DFT results

PET-MAD-S 1.6+D3(BJ) (machine-learned potential) gives TiAg2F6 (space group P-31m) a formation energy of -2.6 eV/atom.

DFT-PBEsol predicts that CuPd2Pt3 (space group P-3m1) has a formation energy of -0.1 eV/atom.

DFT-r2SCAN gives Ga2PBi (space group I-42d) a formation energy of -0.2 eV/atom.

DFT-HSE06 predicts that Zr2TiPt3GeSi2 (space group Imm2) (+1.5% shear strain between [010] and [001]) has a calculated bandgap energy of 1.6 eV.

MACE-MPA-0 (machine-learned potential) gives NiCo3La2 (space group R-3m) a formation energy of -0.1 eV/atom.

DFT (LDA) predicts that PbBr3 (space group C2/m) (+3.38% shear deformation between [100] and [010]) has a strain energy per atom of 1.508 meV atom⁻¹ and a shear component of the stress tensor of 0.455 GPa.

DFT-r2SCAN predicts that BaAg2P2 (space group I4/mmm) (on the lattice of BaCu2P2) has a frequency of the lowest Γ-point optical mode (negative values denote imaginary frequencies) of 91.55 1/cm.

DFT-r2SCAN gives V3Se (space group Pm-3n) (remark: without LO-TO splitting) a highest phonon wavenumber at q = 0 (without LO–TO splitting) of 321 1/cm.

DFT-PBEsol gives InS (space group Pnnm) a low-frequency dielectric constant of 19.

DFT-r2SCAN gives Y2SiMoO8 (space group I-4) (-1.2% biaxial strain in the (001) plane) an average volume per atom of 11 Å³/atom.

optB88-vdW gives Ge5S4Te (space group C2/m) (remark: doubtful: the gap is so narrow that the bands may be crossed or inverted) a calculated direct band gap of 0.174 eV.

DFT (LDA) predicts that Cu3Ni (space group Pm-3m) has a density of states within about 0.2 eV of the Fermi energy of 0.535 states/eV per atom and an average Fermi velocity of 4.864 10⁵ m/s.